Simulation summary

compound & theory & static permittivity & experimental value \\
\hline
cubic strontium fluoride & GGA-PBEsol & 7.3 & static permittivity 6.19 (fluorite, 80 K) \\